Calculated properties

UDy6O12 in P21/c, #14; DFT (r2SCAN); B0: 150 GPa
CaBaSi in F-43m, #216; r²SCAN+rVV10; B0: 30 GPa